DFT results

compound & system & method & remark & result \\
\hline
3L WSe$_2$ (AbA BaB AbA) & stacking listed bottom to top, anions in uppercase & DFT (LDA) & not checked against measurements & VBM relative to the vacuum level above -5.121 eV; vacuum-aligned CBM (top-side vacuum reference) -4.059 eV \\
5-layer stack of MoS2 in AbA BcB AbA BcB CbC stacking & stacking listed bottom to top, anions in uppercase & rev-vdW-DF2 & not checked against measurements & VBM relative to the vacuum level above -5.553 eV; vacuum-aligned CBM (top-side vacuum reference) -4.606 eV \\
untwisted double-layer WS$_2$ with staggered AbA BcB stacking order & under 2 GPa of vertical compressive stress, atomic planes lettered upward, capitals mark anions & rev-vdW-DF2 with spin-orbit coupling & not checked against measurements & VB edge position at Γ relative to E$_{vac}$ on the upper side -5.451 eV; share of the VBM partial charge density in layer 1 from the bottom 46 %; share of the VBM partial charge density in layer 2 from the bottom 54 %; CBM at 0.53 of Γ→K vs. vacuum (top surface) -4.319 eV; projected weight of the lowest-energy conduction band state on layer 1 from the bottom 66 %; projected weight of the lowest-energy conduction band state on layer 2 from the bottom 34 % \\
single-layer In$_2$Se$_3$ (α-In$_2$Se$_3$ prototype) & relaxed from a polar start, fourfold metal below and sixfold above & DFT (PBEsol) & not checked against measurements; another form is lower than the polar one & VBM relative to the vacuum level above -6.333 eV; vacuum-aligned CBM (top-side vacuum reference) -5.537 eV \\
AbbA BccB stacking configuration of a parallel InSe bilayer & under 2 GPa of vertical compressive stress, atomic planes lettered upward, capitals mark anions & DFT (LDA) & not checked against measurements & VBM relative to the vacuum level above -5.683 eV; vacuum-aligned CBM (top-side vacuum reference) -4.723 eV \\
a 4-layer stack of BN in Ab Bc Cb Ba stacking & sites lettered from the bottom, anions in capitals & rev-vdW-DF2 & not checked against measurements & VBM relative to the vacuum level above -5.762 eV; vacuum-aligned CBM (top-side vacuum reference) -1.633 eV \\
3-layer MoSe$_2$ with AbA CaC AcA stacking & stacking listed bottom to top, anions in uppercase & optB86b-vdW & not checked against measurements & VBM relative to the vacuum level above -5.227 eV; vacuum-aligned CBM (top-side vacuum reference) -4.198 eV \\
stack of MoSe2, WSe2 and WSe2 (bottom to top) in AbA CaC BcB stacking & anion positions in capital letters, lowest plane first, strained to remove the lattice mismatch & DFT (LDA) & not checked against measurements & VBM relative to the vacuum level above -5.054 eV; vacuum-aligned CBM (top-side vacuum reference) -4.007 eV \\
6-layer stack of H-MoTe2 in AbA BcB AbA BcB AbA BcB stacking & stacking listed bottom to top, anions in uppercase & HSE06 on r²SCAN+rVV10 geometries & not checked against measurements & VB edge position at Γ relative to E$_{vac}$ on the upper side -5.155 eV; share of the VBM partial charge density in layer 1 from the bottom 3 %; share of the VBM partial charge density in layer 2 from the bottom 18 %; share of the VBM partial charge density in layer 3 from the bottom 29 %; share of the VBM partial charge density in layer 4 from the bottom 32 %; share of the VBM partial charge density in layer 5 from the bottom 15 % \\
bilayer MoSe$_2$ (bottom)/MoSSe (top, S-Mo-Se going up) with stacking sequence AbA CaC & anion positions in capital letters, lowest plane first, strained to remove the lattice mismatch & optB86b-vdW & not checked against measurements & VBM relative to the vacuum level above -4.745 eV; vacuum-aligned CBM (top-side vacuum reference) -3.940 eV \\